Calculated properties

crystal, space group, system, method, remark, result
chlorinated monoclinic HfO2(-111) with 2.3 terminal Cl per nm² and 6.9 bridging Cl per nm², -, "one impact of a neutral 50 eV Ar atom, incident along the normal, aimed at a point 0.1 Å from the middle of the widest gap between the top atoms, on a line that passes 0.14 Å from O 0.6 Å below the top and 1.89 Å from Hf 0.1 Å below the top, slab at 0 K, depths below the host's highest atom, negative above it", r²SCAN molecular dynamics, "one trajectory, not a mean", potential energy change at 26.9 fs 14.13 eV; potential energy change at 30.2 fs 20.10 eV; potential energy change at 62.5 fs 22.18 eV; potential energy change at 102.2 fs 31.64 eV; potential energy change at 207.8 fs 22.58 eV; potential energy change at 330.8 fs 18.26 eV
amorphous In-Ga-Zn oxide (In:Ga:Zn = 4:1:1), -, "Zn atom (bonded to 4 O; 2.67 Å from the defect) at interstitial H (charge -1; as a hydroxyl; nearest metals In at 2.4 Å, Ga at 2.5 Å, In at 2.5 Å, In at 2.6 Å and Zn at 2.7 Å)", r²SCAN, "not checked against measurements; a learned potential made the glass; it may ionize in a larger cell; metals trap two of the electrons, and in HSE06 such forms are almost never as stable as charge +1; includes a lasting rearrangement of the glass; without the cell's charged background, about 0.2 eV higher per unit of positive charge; with the core hole its sign may differ", Zn 1s XPS binding energy shift (initial-state approximation) referenced to the mean of all Zn sites in the defect-free film 0.41 eV; initial-state ΔBE(Zn 1s) vs. the same atom without the defect 0.28 eV
bulk Y2O3, Ia-3, etch reaction 1/2 Y2O3(s) + 3 Hdmae(g) → Y(dmae)3(g) + 1.5 H2O(g) (dmae = 2-dimethylaminoethoxide), rev-vdW-DF2//r²SCAN+rVV10, only r2SCAN+rVV10 has a lab check's verdict, overall reaction energy per removed atom 0.95 eV
Rh(100) with adsorbed C6H6, -, -, detailed balance with unit sticking on RPBE//rev-vdW-DF2, the same calculation in rev-vdW-DF2 missed its lab check on binding energies, log10 k_des(200 °C) in s⁻¹ 4.2; log10 k_des(300 °C) in s⁻¹ 6.4; log10 k_des(400 °C) in s⁻¹ 7.9
Cu substituting for Si at the Σ3 (112)[1-10] symmetric tilt grain boundary in fluorite CoSi2, -, 2.89 solute atoms per nm², r²SCAN, -, shortest Cu-Si contact 2.40 Å; shortest Cu-Co contact 2.43 Å; net Bader charge of the Cu solute atom -0.03 e; change in grain boundary normal expansion with respect to the clean boundary -0.06 Å
beta-Ga2O3, C2/m, "Mo on Ga's site, charge 0, spin 3/2, on the Ga site with 6 O at a mean 2.00 Å, about Cs symmetry, nucleus: Ga with 4 O at 1.82 to 1.86 Å, 3.4 Å from the atom with the most spin, mean of 2 alike", DD-PBE0 on HSE06 geometries, the isotropic part lacks core polarization, isotropic hf interaction constant a of ⁶⁹Ga 17.5 MHz; ⁶⁹Ga anisotropic hyperfine parameter b (A∥ = a + 2b) 0.92 MHz
(101) face of α-cristobalite (SiO2) bearing 4.9 single silanols (≡Si–OH) per square nanometre, -, "reaction Ge-O-H* + TiCl4 → Ge-O-TiCl3* + HCl (next cycle's ligand exchange; following O-H* + GeCl4 → O-GeCl3* + HCl and then O-GeCl3* + H2O → O-GeCl2(OH)* + HCl and then O-GeCl2(OH)* + H2O → O-GeCl(OH)2* + HCl and then O-GeCl(OH)2* + H2O → O-Ge(OH)3* + HCl; the grafted Ge is bonded to one O of the surface), 1.63 nm² cell", HSE06-D3(BJ)//r²SCAN+rVV10, r2SCAN+rVV10 missed its lab check on barriers, "E(TS) − E(adsorbed reactants) 0.80 eV; E(TS) − E(separated reactants) -0.06 eV; E(TS) − E(adsorbed products) 0.81 eV; overall activation energy (maximum energy increase from any state to any later state, including desorption) 0.80 eV"
BP (boron monophosphide), #216, "Zr substituting for B at the (111) coherent twin boundary, a rotation twin, charge +1, relative to its site in the bulk on the polar fault's lower-energy side", HSE06 on r²SCAN geometries (VASP), not checked against measurements; uncertain by about 0.005 eV from the potential step across the fault, "E_site (hexagonal stacking, 1.0 Å from the fault midplane toward the anion face) 0.245 eV; segregation energy in a cubic-stacked layer 1.6 Å from the fault centre towards the cation face -0.071 eV"
single arsenic vacancy near the interface of fully strained In0.5Ga0.5P on (001)-oriented GaAs, -, "7.7 Å into the GaAs from interface 1, at a site bonded to 4 Ga", TASK, one site in one model; the defect moves or rebonds away from this site; not converged with the cell's size; the same calculation in HSE06 missed its lab check, "Et − Ev (-1/-3), GaAs 0.80 eV"
regular silicon–oxygen bond near the interface of nitrided SiO2 on silicon(001), -, "0.9 Å into the amorphous SiO2 from interface 1, total charge 0, reaction: among the atoms of Si-O + H2O, a step that breaks O-H and forms Si-O and O-H", RPBE, one path at one site in one model; a more direct path may be much lower; a higher saddle may be missing; not checked against measurements, ETS − EFS 0.46 eV
a-InGaZnO (In:Ga:Zn = 2:1:2), -, "In atom (with a share of the trapped electrons; neighbours O at 2.21, 2.22, 2.34 and 2.64 Å; nearest metal Ga at 3.09 Å; 1.89 Å from the defect) at an O vacancy (charge 0; the missing O was bonded to 2 In and 1 Zn; nearest metals In at 1.9 Å, Zn at 2.3 Å, Zn at 2.6 Å, In at 2.7 Å and Zn at 3.2 Å)", r²SCAN, not checked against measurements; a learned potential made the glass; it may ionize in a larger cell; with the core hole its sign may differ, In 1s XPS binding energy shift (initial-state approximation) referenced to the mean of all In sites in the defect-free film 0.12 eV; initial-state ΔBE(In 1s) vs. the same atom without the defect -0.02 eV
reaction Cu(hfac)(cod)(g) + Al(CH3)3(g) → Cu(s) + Al(hfac)(CH3)2(g) + cod(g) + CH3(g), -, "cod: 1,5-cyclooctadiene, hfac: hexafluoroacetylacetonate", rev-vdW-DF2, "this method missed its lab check, putting depositions too far uphill", "ΔE_rxn (electronic) -0.15 eV; free energy change of the reaction at 200 °C, 1 bar of each gas -0.90 eV; free energy change of the reaction at 300 °C, 1 bar of each gas -1.04 eV; free energy change of the reaction at 400 °C, 1 bar of each gas -1.18 eV"